According to PET-MAD-S 1.6 (machine-learned potential), MgBeSnPbAs4 (I-4) has a ΔH_f of -0.2 eV/atom.